Calculated properties

Task: estimate the optB88-vdW//r2SCAN+rVV10 result for the reaction O-H* + Mo(NMe2)4 → O-Mo(NMe2)3* + HNMe2 (Mo(NMe2)4 = tetrakis(dimethylamido)molybdenum) on model native oxide of Cu: Cu2O(100), bridging OH coverage 5.6 per nm² (1.43 nm² surface unit cell) (remark: r2SCAN+rVV10 missed its lab check on barriers).
Answer: activation barrier (from the adsorbed state) 0.37 eV and transition-state energy (relative to the separated reactants) -0.79 eV